Simulation summary

rev-vdW-DF2 gives one Cu solute atom at a substitutional site 1.7 Å under the FM Ni(100) surface a vertical position of Cu above the clean surface's outermost atoms of -1.68 Å, a Δr(Cu) relative to the lattice site of 0.01 Å, a shortest Cu–Ni distance of 2.46 Å, a net Bader charge of Cu of 0.05 e, a change in the slab's magnetic moment of -0.9 μB and a largest host-lattice atomic displacement u_max of 0.04 Å.

rev-vdW-DF2 predicts that substitutional Cu at a lattice site 2.3 Å below the stepped Ru(10-15) surface has a vertical position of Cu above the clean surface's outermost atoms of -2.38 Å, a Δr(Cu) relative to the lattice site of 0.09 Å, a shortest Cu–Ru distance of 2.58 Å, a net Bader charge of Cu of 0.10 e and a largest host-lattice atomic displacement u_max of 0.08 Å.

rev-vdW-DF2 gives Cu in place of one Al atom 5.5 Å below the Al-terminated γ-TiAl(110) surface (indices of the four-atom cell) a vertical position of Cu above the clean surface's outermost atoms of -5.56 Å, a Δr(Cu) relative to the lattice site of 0.02 Å, a shortest Cu–Al distance of 2.74 Å, a shortest Cu–Ti distance of 2.82 Å, a net Bader charge of Cu of -1.16 e and a largest host-lattice atomic displacement u_max of 0.08 Å.

rev-vdW-DF2 predicts that Cu in place of one Si atom 5.4 Å below the Sc-terminated ScSi(010) surface (axes c < a < b) (remark: run without spin, though it may be magnetic) has a vertical position of Cu above the clean surface's outermost atoms of -5.44 Å, a Δr(Cu) relative to the lattice site of 0.06 Å, a shortest Cu–Si distance of 2.37 Å, a shortest Cu–Sc distance of 2.75 Å, a net Bader charge of Cu of -1.31 e and a largest host-lattice atomic displacement u_max of 0.04 Å.

rev-vdW-DF2 predicts that the Si-terminated PtSi(011) slab with Cu substituted at one Si site 1.9 Å below the surface (cell edges b₀ < a₀ < c₀) has a vertical position of Cu above the clean surface's outermost atoms of -2.00 Å, a Δr(Cu) relative to the lattice site of 0.16 Å, a shortest Cu–Si distance of 2.45 Å, a shortest Cu–Pt distance of 2.54 Å, a net Bader charge of Cu of 0.17 e and a largest host-lattice atomic displacement u_max of 0.46 Å.

rev-vdW-DF2 predicts that Cu in place of one Pt atom 2.3 Å below the Pt(111) surface has a vertical position of Cu above the clean surface's outermost atoms of -2.31 Å, a Δr(Cu) relative to the lattice site of 0.01 Å, a shortest Cu–Pt distance of 2.75 Å, a net Bader charge of Cu of 0.45 e and a largest host-lattice atomic displacement u_max of 0.08 Å.

rev-vdW-DF2 predicts that Cu in place of one Si atom 1.4 Å below the Si-terminated NiSi2(111) surface has a vertical position of Cu above the clean surface's outermost atoms of -1.54 Å, a Δr(Cu) relative to the lattice site of 0.10 Å, a shortest Cu–Ni distance of 2.44 Å, a shortest Cu–Si distance of 2.56 Å, a net Bader charge of Cu of 0.01 e and a largest host-lattice atomic displacement u_max of 0.17 Å.

rev-vdW-DF2 gives one copper atom incorporated substitutionally on the tantalum sublattice 0.6 Å beneath the epsilon-TaN(10-11) surface terminated by nitrogen a vertical position of Cu above the clean surface's outermost atoms of -0.69 Å, a Δr(Cu) relative to the lattice site of 0.49 Å, a shortest Cu–N distance of 1.94 Å, a net Bader charge of Cu of 0.39 e and a largest host-lattice atomic displacement u_max of 0.20 Å.

rev-vdW-DF2 gives one Cu atom filling a single Ni vacancy 3.3 Å beneath the Ni/Si-terminated (010) facet of NiSi (cell edges b₀ < a₀ < c₀) a vertical position of Cu above the clean surface's outermost atoms of -3.30 Å, a Δr(Cu) relative to the lattice site of 0.05 Å, a shortest Cu–Si distance of 2.33 Å, a shortest Cu–Ni distance of 2.64 Å, a net Bader charge of Cu of -0.25 e and a largest host-lattice atomic displacement u_max of 0.09 Å.

rev-vdW-DF2 predicts that Cu-doped Al(111) (one substitutional dopant, site 4.7 Å below the surface) has a vertical position of Cu above the clean surface's outermost atoms of -4.66 Å, a Δr(Cu) relative to the lattice site of 0.04 Å, a shortest Cu–Al distance of 2.73 Å, a net Bader charge of Cu of -0.73 e and a largest host-lattice atomic displacement u_max of 0.09 Å.

rev-vdW-DF2 gives Cu in place of one Co atom 4.0 Å below the ferromagnetic Co(0001) surface a vertical position of Cu above the clean surface's outermost atoms of -3.94 Å, a Δr(Cu) relative to the lattice site of 0.02 Å, a shortest Cu–Co distance of 2.48 Å, a net Bader charge of Cu of -0.08 e, a change in the slab's magnetic moment of -1.7 μB and a largest host-lattice atomic displacement u_max of 0.03 Å.

rev-vdW-DF2 gives Cu in place of one Mo atom 5.0 Å below the Si-terminated tetragonal MoSi2(112) surface a vertical position of Cu above the clean surface's outermost atoms of -5.07 Å, a Δr(Cu) relative to the lattice site of 0.03 Å, a shortest Cu–Si distance of 2.57 Å, a net Bader charge of Cu of -0.05 e and a largest host-lattice atomic displacement u_max of 0.10 Å.